Relaxed structures from a DFT study of these cases:
- HfCl4 adsorbed on a full inhibitor layer of trimethoxy(propyl)silane (bound by Si(nPr)(OMe)3 → SiC6H15O3* + ½ H2; 1.4 per nm²) on bare Co(0001)
- the reaction HfCl4 → HfCl3* + Cl* at a full inhibitor layer of trimethoxy(propyl)silane (bound by Si(nPr)(OMe)3 → SiC6H15O3* + ½ H2; 1.4 per nm²) on bare Co(0001)
- HfCl4 adsorbed on a full inhibitor layer of trimethoxy(propyl)silane (bound by Si(nPr)(OMe)3 → SiC6H15O3* + ½ H2; 1.4 per nm²), less one molecule per cell, on bare Co(0001)
- the reaction [C3H9O3Si]* + HfCl4 → Cl* + [C3H9O3Si]HfCl3* at a full inhibitor layer of trimethoxy(propyl)silane (bound by Si(nPr)(OMe)3 → SiC6H15O3* + ½ H2; 1.4 per nm²), less one molecule per cell, on bare Co(0001)
- the reaction HfCl4 → HfCl3* + Cl* at a full inhibitor layer of trimethoxy(propyl)silane (bound by Si(nPr)(OMe)3 → SiC6H15O3* + ½ H2; 1.4 per nm²), less one molecule per cell, on bare Co(0001)

They can include metastable forms and reference structures, such as a clean host or a free molecule. Learned potentials proposed many of the starting structures, and made any amorphous part.

A slab (C12Co112H30O6Si2, net moment 199.8 μB), relaxed in r2SCAN+rVV10 with the first 56 atoms held:
162
Lattice="13.0347 0 0 -6.5174 11.2884 0 0 0 25" pbc="T T F"
Co 3.724 0.537 6
Co 10.242 0.537 6
Co -0.466 1.344 6
Co 6.052 1.344 6
Co 1.862 2.15 6
Co 8.38 2.15 6
Co 4.19 2.957 6
Co 10.707 2.957 6
Co 0 3.763 6
Co 6.517 3.763 6
Co 2.328 4.569 6
Co 8.845 4.569 6
Co -1.862 5.375 6
Co 4.655 5.375 6
Co 0.465 6.182 6
Co 6.983 6.182 6
Co -3.724 6.988 6
Co 2.793 6.988 6
Co -1.397 7.794 6
Co 5.121 7.794 6
Co 0.931 8.601 6
Co 7.448 8.601 6
Co -3.259 9.407 6
Co 3.259 9.407 6
Co -0.931 10.213 6
Co 5.586 10.213 6
Co -5.121 11.02 6
Co 1.397 11.02 6
Co 5.121 0.269 8.001
Co 11.638 0.269 8.001
Co 0.931 1.075 8.001
Co 7.448 1.075 8.001
Co 3.259 1.881 8.001
Co 9.776 1.881 8.001
Co -0.931 2.688 8.001
Co 5.586 2.688 8.001
Co 1.397 3.494 8.001
Co 7.914 3.494 8.001
Co 3.724 4.3 8.001
Co 10.242 4.3 8.001
Co -0.465 5.107 8.001
Co 6.052 5.107 8.001
Co 1.862 5.913 8.001
Co 8.38 5.913 8.001
Co -2.328 6.719 8.001
Co 4.19 6.719 8.001
Co 0 7.526 8.001
Co 6.517 7.526 8.001
Co -4.19 8.332 8.001
Co 2.328 8.332 8.001
Co -1.862 9.138 8.001
Co 4.655 9.138 8.001
Co 0.466 9.945 8.001
Co 6.983 9.945 8.001
Co -3.724 10.751 8.001
Co 2.793 10.751 8.001
Co 3.729 0.545 10.039
Co 10.252 0.541 10.045
Co 4.198 2.971 10.047
Co 10.717 2.964 10.045
Co -1.861 5.38 10.046
Co 6.994 6.191 10.039
Co -1.396 7.795 10.043
Co 0.942 8.606 10.042
Co -0.928 10.214 10.047
Co 5.596 10.218 10.047
Co -0.464 1.344 10.052
Co 6.073 1.341 10.077
Co 1.867 2.18 10.085
Co 8.375 2.157 10.115
Co 0.029 3.764 10.082
Co 6.539 3.766 10.065
Co 2.331 4.576 10.089
Co 8.843 4.571 10.084
Co 4.647 5.394 10.078
Co 0.488 6.184 10.06
Co -3.713 7 10.075
Co 2.807 6.986 10.11
Co 5.113 7.79 10.07
Co 7.463 8.61 10.054
Co -3.252 9.406 10.055
Co 3.258 9.412 10.053
Co -5.112 11.029 10.051
Co 1.401 11.045 10.077
Co 6.053 5.119 11.937
Co -0.011 7.513 11.947
Co 6.528 7.564 11.942
Co 5.108 0.258 11.967
Co 11.644 0.279 11.985
Co 0.935 1.067 11.963
Co 3.276 1.841 11.958
Co 9.809 1.874 12.004
Co -0.936 2.686 11.968
Co 5.575 2.685 11.95
Co 3.74 4.275 12.01
Co 10.266 4.284 11.971
Co -0.501 5.132 11.954
Co 8.366 5.944 11.999
Co 2.304 8.34 11.989
Co -1.852 9.151 11.961
Co 4.664 9.178 11.956
Co 0.459 9.921 11.952
Co 6.998 9.951 11.98
Co -3.726 10.743 11.976
Co 2.815 10.759 11.965
Co 7.429 1.04 12.108
Co 1.383 3.495 12.136
Co 7.905 3.53 12.078
Co 1.858 5.89 12.065
Co -2.317 6.721 12.051
Co 4.212 6.757 12.09
Co -4.187 8.358 12.069
C -3.672 7.007 13.43
H 8.649 6.143 13.721
H 0.88 3.028 13.845
C 2.442 4.673 13.787
H 3.499 4.268 13.88
Si 8.959 2.042 14.05
O 8.202 3.553 14.214
O 7.617 1.052 14.32
O 4.186 6.801 14.268
C 1.543 3.653 14.527
H -0.263 6.954 14.521
H 5.86 7.938 14.587
H 3.034 2.111 14.749
H -2.523 8.341 14.661
H 1.855 10.423 14.674
H 11.827 1.703 14.784
Si 2.738 6.194 14.8
C -3.247 7.531 14.791
O 1.723 7.481 14.838
H 4.325 8.797 14.853
H 0.115 10.673 14.946
H 6.32 3.154 15.015
H 6.823 4.862 14.97
C 4.851 7.847 14.99
H 0.791 4.183 15.123
H -4.919 8.857 15.142
C 1.104 11.124 15.059
C 7.16 3.839 15.152
H -2.729 6.722 15.327
C 0.378 7.396 15.296
O 9.848 1.784 15.413
C 2.317 2.655 15.375
H -1.712 3.252 15.499
H 0.024 8.405 15.503
C 11.204 2.164 15.562
C -4.421 8.02 15.638
H 1.648 1.918 15.825
H 7.88 7.221 15.779
H 7.825 0.045 16.112
H 4.902 7.59 16.051
H 2.865 3.171 16.165
H 7.548 3.749 16.17
H 0.304 6.794 16.209
O 2.892 5.679 16.35
H 11.544 1.823 16.541
H -4.081 8.348 16.623
H 2.475 7.494 17.3
C 2.78 6.468 17.524
H 3.743 6.491 18.04
H 2.041 6.016 18.189

A slab (C12Cl4Co112H30HfO6Si2, net moment 200.2 μB), relaxed in r2SCAN+rVV10 with the first 56 atoms held:
167
Lattice="13.0347 0 0 -6.5174 11.2884 0 0 0 25" pbc="T T F"
Co 3.724 0.537 6
Co 10.242 0.537 6
Co -0.466 1.344 6
Co 6.052 1.344 6
Co 1.862 2.15 6
Co 8.38 2.15 6
Co 4.19 2.957 6
Co 10.707 2.957 6
Co 0 3.763 6
Co 6.517 3.763 6
Co 2.328 4.569 6
Co 8.845 4.569 6
Co -1.862 5.375 6
Co 4.655 5.375 6
Co 0.465 6.182 6
Co 6.983 6.182 6
Co -3.724 6.988 6
Co 2.793 6.988 6
Co -1.397 7.794 6
Co 5.121 7.794 6
Co 0.931 8.601 6
Co 7.448 8.601 6
Co -3.259 9.407 6
Co 3.259 9.407 6
Co -0.931 10.213 6
Co 5.586 10.213 6
Co -5.121 11.02 6
Co 1.397 11.02 6
Co 5.121 0.269 8.001
Co 11.638 0.269 8.001
Co 0.931 1.075 8.001
Co 7.448 1.075 8.001
Co 3.259 1.881 8.001
Co 9.776 1.881 8.001
Co -0.931 2.688 8.001
Co 5.586 2.688 8.001
Co 1.397 3.494 8.001
Co 7.914 3.494 8.001
Co 3.724 4.3 8.001
Co 10.242 4.3 8.001
Co -0.465 5.107 8.001
Co 6.052 5.107 8.001
Co 1.862 5.913 8.001
Co 8.38 5.913 8.001
Co -2.328 6.719 8.001
Co 4.19 6.719 8.001
Co 0 7.526 8.001
Co 6.517 7.526 8.001
Co -4.19 8.332 8.001
Co 2.328 8.332 8.001
Co -1.862 9.138 8.001
Co 4.655 9.138 8.001
Co 0.466 9.945 8.001
Co 6.983 9.945 8.001
Co -3.724 10.751 8.001
Co 2.793 10.751 8.001
Co 3.73 0.547 10.04
Co 6.054 1.341 10.039
Co 4.192 2.972 10.04
Co 10.708 2.976 10.034
Co 7.004 6.187 10.04
Co 0.939 8.601 10.047
Co 7.459 8.616 10.036
Co -0.923 10.211 10.043
Co -5.11 11.033 10.048
Co 1.407 11.022 10.042
Co 10.267 0.545 10.067
Co -0.482 1.335 10.065
Co 1.861 2.181 10.075
Co 8.381 2.169 10.062
Co 0.02 3.773 10.065
Co 6.534 3.764 10.058
Co 2.327 4.58 10.088
Co 8.842 4.556 10.11
Co -1.879 5.395 10.102
Co 4.649 5.396 10.069
Co 0.496 6.189 10.066
Co -3.703 6.991 10.098
Co 2.812 6.986 10.107
Co -1.404 7.776 10.072
Co 5.116 7.795 10.066
Co -3.244 9.417 10.054
Co 3.259 9.414 10.06
Co 5.59 10.234 10.086
Co 0.937 1.081 11.947
Co -0.963 2.704 11.935
Co 5.568 2.67 11.942
Co -0.482 5.122 11.945
Co 6.049 5.099 11.927
Co 6.548 7.541 11.938
Co 5.128 0.264 11.962
Co 7.44 1.049 11.952
Co 3.274 1.842 11.953
Co 9.77 1.882 11.989
Co 3.746 4.267 11.992
Co 8.361 5.93 12.014
Co 0.024 7.521 11.982
Co 2.312 8.335 11.985
Co -4.189 8.379 11.965
Co -1.851 9.172 11.993
Co 4.652 9.161 11.963
Co 0.468 9.949 11.956
Co 7.004 9.952 11.974
Co -3.712 10.756 11.972
Co 2.786 10.765 11.975
Co 11.642 0.275 12.109
Co 1.382 3.495 12.122
Co 7.856 3.45 12.081
Co 10.221 4.298 12.095
Co 1.873 5.896 12.077
Co 4.231 6.752 12.081
Co -2.321 6.762 12.249
H -1.305 7.904 13.021
C 9.67 5.533 13.506
H 8.556 5.753 13.745
H 0.923 3.041 13.825
H 3.569 4.23 13.831
C 2.515 4.653 13.756
Si 9.197 1.981 14.085
O 4.309 6.705 14.209
O 7.939 3.037 14.333
H -1.529 3.678 14.322
C -2.585 6.239 14.413
C 1.626 3.634 14.498
H 6.314 7.019 14.491
Cl 5.341 11.003 14.535
H 6.771 0.562 14.628
H 3.07 2.037 14.632
H -1.571 5.899 14.61
Si 2.876 6.143 14.816
H 1.069 10.269 14.762
O 1.862 7.418 14.866
H -0.146 7.822 14.895
C 5.373 7.262 14.996
O 8.791 0.626 15.112
H 0.914 4.17 15.136
H -4.116 7.595 15.081
H 5.26 8.342 15.068
C 0.989 11.269 15.191
H -0.62 2.456 15.255
C 2.395 2.591 15.295
C -1.494 3.104 15.252
H 6.367 3.88 15.33
O 10.367 2.286 15.35
C -3.126 7.245 15.385
C 7.409 3.619 15.524
H -2.475 8.12 15.456
C 0.642 7.515 15.586
H 1.719 1.867 15.759
H 7.972 4.522 15.776
H 0.358 6.563 16.048
H 5.369 6.813 15.991
H 2.99 3.071 16.073
H -1.472 3.771 16.115
H 0.702 11.219 16.242
O 3.098 5.536 16.309
H 7.469 2.915 16.357
H -3.198 6.814 16.39
H 0.75 8.269 16.37
Hf 10.417 0.448 16.545
Cl 3.402 9.48 17.009
C 2.987 6.104 17.607
H 2.287 6.939 17.626
Cl 12.404 0.967 17.709
H 3.959 6.466 17.946
Cl 8.961 1.378 18.168
H 2.64 5.325 18.287

A slab (C6Cl4Co112H15HfO3Si, net moment 199.2 μB), relaxed in r2SCAN+rVV10 with the first 56 atoms held:
142
Lattice="13.0347 0 0 -6.5174 11.2884 0 0 0 25" pbc="T T F"
Co 3.724 0.537 6
Co 10.242 0.537 6
Co -0.466 1.344 6
Co 6.052 1.344 6
Co 1.862 2.15 6
Co 8.38 2.15 6
Co 4.19 2.957 6
Co 10.707 2.957 6
Co 0 3.763 6
Co 6.517 3.763 6
Co 2.328 4.569 6
Co 8.845 4.569 6
Co -1.862 5.375 6
Co 4.655 5.375 6
Co 0.465 6.182 6
Co 6.983 6.182 6
Co -3.724 6.988 6
Co 2.793 6.988 6
Co -1.397 7.794 6
Co 5.121 7.794 6
Co 0.931 8.601 6
Co 7.448 8.601 6
Co -3.259 9.407 6
Co 3.259 9.407 6
Co -0.931 10.213 6
Co 5.586 10.213 6
Co -5.121 11.02 6
Co 1.397 11.02 6
Co 5.121 0.269 8.001
Co 11.638 0.269 8.001
Co 0.931 1.075 8.001
Co 7.448 1.075 8.001
Co 3.259 1.881 8.001
Co 9.776 1.881 8.001
Co -0.931 2.688 8.001
Co 5.586 2.688 8.001
Co 1.397 3.494 8.001
Co 7.914 3.494 8.001
Co 3.724 4.3 8.001
Co 10.242 4.3 8.001
Co -0.465 5.107 8.001
Co 6.052 5.107 8.001
Co 1.862 5.913 8.001
Co 8.38 5.913 8.001
Co -2.328 6.719 8.001
Co 4.19 6.719 8.001
Co 0 7.526 8.001
Co 6.517 7.526 8.001
Co -4.19 8.332 8.001
Co 2.328 8.332 8.001
Co -1.862 9.138 8.001
Co 4.655 9.138 8.001
Co 0.466 9.945 8.001
Co 6.983 9.945 8.001
Co -3.724 10.751 8.001
Co 2.793 10.751 8.001
Co 3.725 0.54 10.042
Co 10.255 0.524 10.018
Co -0.469 1.339 10.047
Co 4.191 2.96 10.037
Co 10.707 2.985 10.039
Co 6.51 3.773 10.046
Co -1.384 7.794 10.048
Co 7.452 8.611 10.047
Co -0.935 10.209 10.045
Co -5.114 11.022 10.047
Co 6.069 1.334 10.083
Co 1.858 2.168 10.069
Co 8.359 2.151 10.054
Co 0.018 3.765 10.069
Co 2.32 4.581 10.099
Co 8.88 4.581 10.092
Co -1.854 5.384 10.064
Co 4.656 5.396 10.078
Co 0.497 6.186 10.074
Co 7.001 6.184 10.074
Co -3.724 6.994 10.058
Co 5.109 7.785 10.062
Co 0.944 8.608 10.065
Co -3.255 9.408 10.055
Co 3.245 9.398 10.065
Co 5.593 10.213 10.052
Co 1.397 11.044 10.07
Co 2.789 6.989 10.156
Co 9.784 1.874 11.909
Co -0.939 2.66 11.949
Co 5.564 2.665 11.939
Co -0.46 5.128 11.947
Co 6.534 7.56 11.948
Co 4.664 9.17 11.947
Co 0.438 9.969 11.947
Co 5.094 0.245 11.973
Co 11.625 0.279 11.993
Co 0.923 1.039 11.952
Co 3.257 1.836 11.953
Co 7.912 3.527 11.961
Co 3.733 4.253 11.981
Co 6.067 5.094 11.983
Co -2.33 6.747 11.965
Co 0.004 7.52 11.97
Co -4.184 8.335 11.979
Co -1.87 9.135 11.978
Co 6.983 9.948 11.98
Co -3.734 10.738 11.978
Co 2.797 10.807 11.954
Co 7.424 1.092 12.136
Co 1.378 3.45 12.111
Co 10.312 4.297 12.075
Co 8.379 5.926 12.054
Co 4.24 6.737 12.077
Co 2.303 8.411 12.065
Co 1.843 5.917 12.24
C 2.391 4.539 13.499
H 0.699 3.13 13.747
H 3.455 4.432 13.864
Cl 7.555 4.609 14.083
Hf 9.256 2.48 14.194
Si 2.466 6.784 14.201
O 2.271 8.455 14.157
O 4.153 6.668 14.25
C 1.506 3.683 14.377
H 2.827 1.973 14.54
Cl -2.23 4.364 14.522
Cl 7.098 1.346 14.577
H 0.467 9.403 14.567
H 4.797 8.591 14.76
H 6.006 7.283 14.869
H 0.847 4.31 14.984
C 4.962 7.548 15.044
C 1.469 9.288 15
H 1.952 10.261 15.063
C 2.22 2.614 15.189
Cl 10.485 0.988 15.561
H 1.501 1.977 15.707
O 1.872 6.464 15.695
H 2.885 3.061 15.93
H 1.388 8.836 15.988
H 4.721 7.417 16.101
H 3.424 5.275 16.427
C 2.485 5.738 16.744
H 1.806 4.957 17.093
H 2.693 6.415 17.576

A slab (C6Cl4Co112H15HfO3Si, net moment 199.1 μB), relaxed in r2SCAN+rVV10 with the first 56 atoms held:
142
Lattice="13.0347 0 0 -6.5174 11.2884 0 0 0 25" pbc="T T F"
Co 3.724 0.537 6
Co 10.242 0.537 6
Co -0.466 1.344 6
Co 6.052 1.344 6
Co 1.862 2.15 6
Co 8.38 2.15 6
Co 4.19 2.957 6
Co 10.707 2.957 6
Co 0 3.763 6
Co 6.517 3.763 6
Co 2.328 4.569 6
Co 8.845 4.569 6
Co -1.862 5.375 6
Co 4.655 5.375 6
Co 0.465 6.182 6
Co 6.983 6.182 6
Co -3.724 6.988 6
Co 2.793 6.988 6
Co -1.397 7.794 6
Co 5.121 7.794 6
Co 0.931 8.601 6
Co 7.448 8.601 6
Co -3.259 9.407 6
Co 3.259 9.407 6
Co -0.931 10.213 6
Co 5.586 10.213 6
Co -5.121 11.02 6
Co 1.397 11.02 6
Co 5.121 0.269 8.001
Co 11.638 0.269 8.001
Co 0.931 1.075 8.001
Co 7.448 1.075 8.001
Co 3.259 1.881 8.001
Co 9.776 1.881 8.001
Co -0.931 2.688 8.001
Co 5.586 2.688 8.001
Co 1.397 3.494 8.001
Co 7.914 3.494 8.001
Co 3.724 4.3 8.001
Co 10.242 4.3 8.001
Co -0.465 5.107 8.001
Co 6.052 5.107 8.001
Co 1.862 5.913 8.001
Co 8.38 5.913 8.001
Co -2.328 6.719 8.001
Co 4.19 6.719 8.001
Co 0 7.526 8.001
Co 6.517 7.526 8.001
Co -4.19 8.332 8.001
Co 2.328 8.332 8.001
Co -1.862 9.138 8.001
Co 4.655 9.138 8.001
Co 0.466 9.945 8.001
Co 6.983 9.945 8.001
Co -3.724 10.751 8.001
Co 2.793 10.751 8.001
Co 10.22 0.547 10.05
Co -0.449 1.367 10.043
Co 0.467 6.174 10.027
Co 6.989 6.192 10.044
Co -1.395 7.801 10.045
Co -0.926 10.216 10.048
Co 5.609 10.175 10.031
Co 3.725 0.538 10.051
Co 6.068 1.346 10.058
Co 1.877 2.162 10.086
Co 8.388 2.163 10.082
Co 10.72 2.949 10.068
Co 4.196 2.964 10.05
Co 0.015 3.774 10.098
Co 6.523 3.768 10.052
Co 2.329 4.565 10.069
Co 8.852 4.577 10.052
Co -1.858 5.379 10.051
Co 4.65 5.38 10.071
Co -3.721 6.998 10.053
Co 2.801 7.005 10.08
Co 5.115 7.792 10.074
Co 0.957 8.6 10.068
Co 7.452 8.618 10.091
Co -3.254 9.413 10.055
Co 3.265 9.417 10.102
Co -5.14 11.017 10.1
Co 1.405 11.021 10.083
Co 11.655 0.229 11.851
Co -0.022 7.517 11.937
Co 5.136 0.272 11.974
Co 0.937 1.095 12.004
Co 7.453 1.077 12.001
Co 3.299 1.865 11.962
Co -0.928 2.678 12.039
Co 5.603 2.693 11.972
Co 7.923 3.522 11.976
Co 3.752 4.29 12.026
Co 10.245 4.291 11.971
Co -0.489 5.139 11.97
Co 6.072 5.105 11.957
Co 1.855 5.916 12.001
Co 8.387 5.923 11.972
Co -2.333 6.728 11.975
Co 4.201 6.726 12.001
Co 6.532 7.52 11.968
Co -4.171 8.329 11.98
Co -1.86 9.138 11.978
Co 0.441 9.943 11.958
Co -3.709 10.752 11.98
Co 9.786 1.885 12.056
Co 1.402 3.492 12.124
Co 2.279 8.33 12.083
Co 4.666 9.143 12.078
Co 7.001 9.937 12.15
Co 2.812 10.777 12.07
C 2.376 4.72 13.424
H 3.493 4.461 13.683
Cl 9.222 0.798 14.148
Cl 0.307 2.118 14.078
Si 3.98 8.373 14.06
Hf 11.769 0.043 14.332
O 2.319 8.216 14.255
H 6.554 7.063 14.391
H -0.294 4.768 14.468
H 0.31 6.428 14.53
Cl -5.682 10.079 14.603
C 1.851 4.936 14.831
O 4.501 6.99 14.811
H 0.437 8.829 14.776
C 0.421 5.433 14.966
H 5.957 5.613 15.222
C 5.849 6.697 15.151
C 1.444 8.837 15.199
O 4.365 9.585 15.246
H 2.532 5.646 15.316
H 1.966 3.992 15.381
H 1.739 9.87 15.39
H 0.129 5.484 16.018
H 6.111 7.156 16.109
H 1.45 8.265 16.13
Cl 11.563 1.088 16.504
C 4.324 9.292 16.669
H 3.977 8.268 16.8
H 5.326 9.41 17.077
H 3.649 9.999 17.144

A slab (C6Co112H15O3Si, net moment 199.6 μB), relaxed in r2SCAN+rVV10 with the first 56 atoms held:
137
Lattice="13.0347 0 0 -6.5174 11.2884 0 0 0 25" pbc="T T F"
Co 3.724 0.537 6
Co 10.242 0.537 6
Co -0.466 1.344 6
Co 6.052 1.344 6
Co 1.862 2.15 6
Co 8.38 2.15 6
Co 4.19 2.957 6
Co 10.707 2.957 6
Co 0 3.763 6
Co 6.517 3.763 6
Co 2.328 4.569 6
Co 8.845 4.569 6
Co -1.862 5.375 6
Co 4.655 5.375 6
Co 0.465 6.182 6
Co 6.983 6.182 6
Co -3.724 6.988 6
Co 2.793 6.988 6
Co -1.397 7.794 6
Co 5.121 7.794 6
Co 0.931 8.601 6
Co 7.448 8.601 6
Co -3.259 9.407 6
Co 3.259 9.407 6
Co -0.931 10.213 6
Co 5.586 10.213 6
Co -5.121 11.02 6
Co 1.397 11.02 6
Co 5.121 0.269 8.001
Co 11.638 0.269 8.001
Co 0.931 1.075 8.001
Co 7.448 1.075 8.001
Co 3.259 1.881 8.001
Co 9.776 1.881 8.001
Co -0.931 2.688 8.001
Co 5.586 2.688 8.001
Co 1.397 3.494 8.001
Co 7.914 3.494 8.001
Co 3.724 4.3 8.001
Co 10.242 4.3 8.001
Co -0.465 5.107 8.001
Co 6.052 5.107 8.001
Co 1.862 5.913 8.001
Co 8.38 5.913 8.001
Co -2.328 6.719 8.001
Co 4.19 6.719 8.001
Co 0 7.526 8.001
Co 6.517 7.526 8.001
Co -4.19 8.332 8.001
Co 2.328 8.332 8.001
Co -1.862 9.138 8.001
Co 4.655 9.138 8.001
Co 0.466 9.945 8.001
Co 6.983 9.945 8.001
Co -3.724 10.751 8.001
Co 2.793 10.751 8.001
Co 3.727 0.542 10.048
Co 10.25 0.547 10.048
Co -0.461 1.347 10.047
Co 4.196 2.967 10.048
Co -0.934 10.217 10.049
Co 5.594 10.218 10.047
Co 1.399 11.031 10.047
Co 6.056 1.349 10.056
Co 1.862 2.174 10.073
Co 8.385 2.16 10.057
Co 10.71 2.967 10.053
Co 0.013 3.77 10.073
Co 6.523 3.769 10.053
Co 2.322 4.584 10.109
Co 8.853 4.577 10.063
Co -1.853 5.385 10.05
Co 4.653 5.395 10.079
Co 0.495 6.185 10.082
Co 6.995 6.186 10.054
Co -3.714 6.995 10.063
Co -1.385 7.796 10.058
Co 5.115 7.786 10.071
Co 0.944 8.604 10.068
Co 7.457 8.608 10.052
Co -3.254 9.409 10.063
Co 3.254 9.402 10.065
Co -5.112 11.024 10.053
Co 2.792 6.989 10.159
Co 4.675 9.167 11.949
Co 5.121 0.274 11.979
Co 11.641 0.276 11.977
Co 0.925 1.046 11.958
Co 7.451 1.086 11.982
Co 3.271 1.846 11.958
Co 9.773 1.895 11.983
Co -0.95 2.68 11.958
Co 5.599 2.683 11.972
Co 7.922 3.497 11.988
Co 3.746 4.259 11.999
Co 10.243 4.302 11.985
Co -0.488 5.122 11.968
Co 6.082 5.094 11.966
Co 8.392 5.917 11.989
Co -2.323 6.729 11.987
Co -0.001 7.52 11.98
Co 6.553 7.53 11.962
Co -4.178 8.334 11.99
Co -1.863 9.142 11.985
Co 6.991 9.94 11.98
Co 0.438 9.978 11.951
Co -3.723 10.746 11.985
Co 2.801 10.798 11.952
Co 1.374 3.457 12.109
Co 4.244 6.735 12.087
Co 2.305 8.416 12.061
Co 1.829 5.925 12.255
C 2.376 4.539 13.495
H 0.704 3.133 13.786
H 3.442 4.449 13.863
Si 2.435 6.846 14.19
O 2.294 8.531 14.175
O 4.117 6.69 14.271
C 1.501 3.702 14.401
H 2.819 1.996 14.594
H 4.866 8.584 14.731
H 0.349 9.088 14.688
H 1.592 10.361 14.755
H 0.852 4.348 14.999
H 5.974 7.208 14.953
C 1.386 9.309 14.961
C 4.944 7.547 15.067
C 2.233 2.661 15.236
O 1.804 6.52 15.671
H 1.528 2.045 15.797
H 2.917 3.135 15.941
H 1.54 9.089 16.018
H 4.646 7.481 16.117
H 3.361 5.374 16.456
C 2.41 5.832 16.747
H 1.739 5.048 17.105
H 2.596 6.53 17.567

A slab (C6Co112H15O3Si, net moment 199.5 μB), relaxed in r2SCAN+rVV10 with the first 56 atoms held:
137
Lattice="13.0347 0 0 -6.5174 11.2884 0 0 0 25" pbc="T T F"
Co 3.724 0.537 6
Co 10.242 0.537 6
Co -0.466 1.344 6
Co 6.052 1.344 6
Co 1.862 2.15 6
Co 8.38 2.15 6
Co 4.19 2.957 6
Co 10.707 2.957 6
Co 0 3.763 6
Co 6.517 3.763 6
Co 2.328 4.569 6
Co 8.845 4.569 6
Co -1.862 5.375 6
Co 4.655 5.375 6
Co 0.465 6.182 6
Co 6.983 6.182 6
Co -3.724 6.988 6
Co 2.793 6.988 6
Co -1.397 7.794 6
Co 5.121 7.794 6
Co 0.931 8.601 6
Co 7.448 8.601 6
Co -3.259 9.407 6
Co 3.259 9.407 6
Co -0.931 10.213 6
Co 5.586 10.213 6
Co -5.121 11.02 6
Co 1.397 11.02 6
Co 5.121 0.269 8.001
Co 11.638 0.269 8.001
Co 0.931 1.075 8.001
Co 7.448 1.075 8.001
Co 3.259 1.881 8.001
Co 9.776 1.881 8.001
Co -0.931 2.688 8.001
Co 5.586 2.688 8.001
Co 1.397 3.494 8.001
Co 7.914 3.494 8.001
Co 3.724 4.3 8.001
Co 10.242 4.3 8.001
Co -0.465 5.107 8.001
Co 6.052 5.107 8.001
Co 1.862 5.913 8.001
Co 8.38 5.913 8.001
Co -2.328 6.719 8.001
Co 4.19 6.719 8.001
Co 0 7.526 8.001
Co 6.517 7.526 8.001
Co -4.19 8.332 8.001
Co 2.328 8.332 8.001
Co -1.862 9.138 8.001
Co 4.655 9.138 8.001
Co 0.466 9.945 8.001
Co 6.983 9.945 8.001
Co -3.724 10.751 8.001
Co 2.793 10.751 8.001
Co 3.727 0.54 10.048
Co 10.251 0.549 10.047
Co -0.46 1.347 10.048
Co 4.194 2.967 10.047
Co 5.594 10.217 10.049
Co 1.398 11.031 10.045
Co 6.054 1.348 10.056
Co 1.863 2.171 10.073
Co 8.384 2.16 10.057
Co 10.71 2.967 10.053
Co 0.013 3.77 10.073
Co 6.522 3.768 10.053
Co 2.319 4.583 10.106
Co 8.852 4.577 10.063
Co -1.854 5.385 10.051
Co 4.652 5.395 10.079
Co 0.491 6.187 10.079
Co 6.994 6.186 10.056
Co -3.715 6.994 10.064
Co -1.386 7.796 10.06
Co 5.114 7.785 10.075
Co 0.943 8.603 10.065
Co 7.455 8.606 10.054
Co -3.254 9.408 10.064
Co 3.255 9.403 10.063
Co -0.935 10.217 10.05
Co -5.112 11.022 10.054
Co 2.792 6.989 10.156
Co 2.799 10.803 11.947
Co 5.122 0.273 11.982
Co 11.641 0.277 11.978
Co 0.924 1.043 11.959
Co 7.45 1.087 11.98
Co 3.274 1.844 11.957
Co 9.772 1.897 11.982
Co -0.952 2.68 11.958
Co 5.597 2.684 11.972
Co 7.921 3.498 11.988
Co 3.742 4.262 11.995
Co 10.242 4.303 11.986
Co -0.489 5.12 11.966
Co 6.081 5.094 11.967
Co 8.392 5.916 11.99
Co -2.322 6.729 11.988
Co 0 7.524 11.985
Co 6.55 7.529 11.968
Co -4.178 8.333 11.991
Co -1.862 9.141 11.989
Co 4.677 9.165 11.954
Co 6.99 9.937 11.983
Co 0.438 9.977 11.952
Co -3.723 10.744 11.986
Co 1.374 3.447 12.107
Co 4.24 6.731 12.096
Co 2.312 8.425 12.051
Co 1.817 5.931 12.245
C 2.351 4.544 13.466
H 0.803 3.01 13.778
H 3.42 4.472 13.831
Si 2.41 6.897 14.162
O 2.404 8.594 14.152
O 4.065 6.639 14.304
C 1.502 3.707 14.389
H 0.566 9.404 14.711
H 3.01 2.215 14.803
H 1.974 10.485 14.797
H 0.763 4.321 14.904
H 4.881 8.453 14.934
H -0.248 6.435 15.041
H 5.936 7.021 15.029
C 1.629 9.465 14.973
C 4.919 7.387 15.176
C 2.282 2.824 15.348
O 1.76 6.531 15.628
H 1.62 2.151 15.895
C 0.374 6.549 15.939
H 1.772 9.198 16.022
H 2.822 3.446 16.065
H 4.61 7.229 16.211
H 0.105 7.49 16.425
H 0.161 5.729 16.626
